Computed values

According to r2SCAN+rVV10//rev-vdW-DF2, NO adlayer on Al-terminated RuAl(100) (simulation cell of 1.07 nm² in the surface plane) (remark: not checked against measurements; at best metastable in rev-vdW-DF2; may be too high, as it was run without spin) has a mean adsorption energy per adsorbate at 3.7 per nm² (negative values mean binding) of -3.12 eV, a mean adsorption energy per adsorbate at 7.4 per nm² (negative values mean binding) of -2.99 eV and a mean adsorption energy per adsorbate at 8.4 per nm² (negative values mean binding) of -2.96 eV.
At the PBEsol ΔSCF on HSE06 geometries level, an O atom (bonded to 2 Si at 1.59 to 1.79 Å with an angle of 134°; 2.3 Å from the defect's centre; 4.1 Å into the amorphous SiO2 from the interface) at interstitial H (charge -1; 5.2 Å into the amorphous SiO2 from the interface) in a stack of m-HfO2(001) on a-SiO2 (remark: atoms' shifts narrowly missed their lab check; one small model of the interface; includes this model's interface dipole) shows an O 1s core-level shift relative to the mean binding energy inside the defect-free monoclinic HfO2 of -0.61 eV, an initial-state term of ΔE_B(O 1s) relative to the mean E_B inside defect-free monoclinic HfO2 of -1.92 eV and a final-state term of ΔE_B(O 1s) relative to the mean E_B inside defect-free monoclinic HfO2 of 1.31 eV.